Calculated properties

[GGA-PBE] 2H-tungsten diselenide, arsenic on the selenium site, -0.5% biaxial strain in the (0001) plane, 1/16 doping (remark: doubtful): net spin moment of the cell = 0.205 μB, largest spin moment on one atom = 0.043 μB
[AM05] AlGaO3, zinc on the gallium site in a sheet, 1-in-7 replacement: net spin moment of the cell = 1 μB, largest spin moment on one atom = 0.139 μB
[r²SCAN] Al5As6In2P (space group P1), neutral missing arsenic atom (site 4 of 6), 28 atoms/cell (remark: doubtful): net spin moment of the cell = 0.333 μB, largest spin moment on one atom = 0.028 μB
[DFT-LDA] MnTaSe2Te2 (space group P-6m2), Pb substituting for Mn, 1 in 4 (remark: not the ground state; doubtful): net spin moment of the cell = 7.068 μB
[optB88-vdW] GeO4Sn (space group Pmn2_1), neutral missing germanium atom, 24 atoms/cell: net spin moment of the cell = 3.989 μB, largest spin moment on one atom = 0.604 μB
[DFT-LDA] HfSSe3Zr (space group P3m1), bismuth on the selenium site (site 1 of 3), 1-in-12 replacement (remark: doubtful): net spin moment of the cell = 0.001 μB, largest spin moment on one atom = 0.001 μB
[GGA-PBE] AlN2Sc (space group R3m), silicon on the nitrogen site (next to 3 Al and 1 Sc), 1-in-14 replacement: net spin moment of the cell = 1 μB, largest spin moment on one atom = 0.203 μB
[GGA-PBEsol] Mg3S4Zn (space group Pm-3m), silver on the zinc site, 1-in-4 replacement (remark: doubtful): net spin moment of the cell = 0.405 μB, largest spin moment on one atom = 0.064 μB
[GGA-PBE] AlGaP2 (space group P-4m2), neutral H interstitial, 32-atom cell (remark: doubtful: the moment doesn't fit the electron count, so bands are partly filled on this k-mesh): net spin moment of the cell = 0.852 μB, largest spin moment on one atom = 0.128 μB
[GGA-PBEsol] Al2As5Ga3 (space group R3m), neutral gallium on the arsenic site (site 1 of 5), 40 atoms/cell (remark: doubtful): net spin moment of the cell = 0.144 μB, largest spin moment on one atom = 0.013 μB
[r²SCAN] orthorhombic BaCl2 (space group Pnma), La substituting for Ba, 12.5% La: net spin moment of the cell = 1.002 μB, largest spin moment on one atom = 0.392 μB
[GGA-PBE] Al2GaP3 (space group P3m1), lead on the aluminum site (site 2 of 2), 1-in-8 replacement (remark: doubtful: the moment doesn't fit the electron count, so bands are partly filled on this k-mesh): net spin moment of the cell = 0.554 μB, largest spin moment on one atom = 0.074 μB